DFT results

crystal & system & theory & remark & result \\
\hline
zinc-blende ZnS(110) surface with one H$_2$S for every top-layer Zn, a third of them dissociated into SH and H & Hf atom (in Cl4Hf; bonded to 4 Cl, and to 2 S of the surface) of reacted HfCl4 (turned into Cl4H2HfS (with H2S from the slab, on S and Zn)), 0.82 nm⁻² coverage & r²SCAN ΔSCF on r²SCAN+rVV10 geometries & not checked against measurements; the surface is metastable, as it has a lower form; other products may be lower; less sure for a transition metal in a compound & initial-state part of the Hf 4f7/2 shift (relative to Hf bonded to 4 Cl in gaseous HfCl4) -0.66 eV \\
HfO$_2$(-111) (monoclinic, fluorinated, F coverage 18.3 nm⁻²) & surface Hf atom (bonded to 6 F, and to N of the adsorbate; 0.2 Å below the adsorbate-free surface's top heavy atom) beside intact adsorbed HfCp(NMe2)3, 0.76 nm⁻² coverage & r²SCAN ΔSCF on r²SCAN+rVV10 geometries & its lab check passed, but had no case like this; the surface is metastable, as it has a lower form; a bond of the surface opens; less sure for a transition metal in a compound & initial-state part of the Hf 4f7/2 shift (relative to the substrate's own line) 1.04 eV \\